Relaxed structures from a DFT study of a free-standing 0.71 nm thick (10-10) film of Ta2N (P-3m1); 8 atomic layers, both faces Ta-terminated and cut 0.89 Å above the next Ta layer

They can include metastable forms, forms that only their symmetry keeps from distorting, and reference structures, such as a clean host or a free molecule. Many lattices were held, and may come from another functional.

A film (2 N and 6 Ta atoms), relaxed in PBEsol:
8
Lattice="3.0754 0 0 0 4.8955 0 0 0 21.2" pbc="T T F"
Ta 1.538 1.298 7.648
Ta 0 3.575 8.41
N 1.538 4.857 9.259
Ta 0 1.236 10.148
Ta 1.538 3.659 11.052
N 0 0.038 11.941
Ta 1.538 1.321 12.79
Ta 0 3.598 13.552

A film (2 N and 6 Ta atoms), relaxed in r2SCAN:
8
Lattice="3.0754 0 0 0 4.8955 0 0 0 21.2" pbc="T T F"
Ta 1.538 1.269 7.608
Ta 0 3.543 8.391
N 1.538 4.856 9.248
Ta 0 1.243 10.141
Ta 1.538 3.652 11.059
N 0 0.04 11.952
Ta 1.538 1.352 12.809
Ta 0 3.626 13.592

A film (2 N and 6 Ta atoms, net moment 0.9 μB), relaxed in r2SCAN:
8
Lattice="3.0754 0 0 0 4.8955 0 0 0 21.2" pbc="T T F"
Ta 1.538 1.25 7.601
Ta 0 3.536 8.396
N 1.538 4.85 9.248
Ta 0 1.242 10.138
Ta 1.538 3.654 11.062
N 0 0.046 11.952
Ta 1.538 1.359 12.804
Ta 0 3.645 13.599
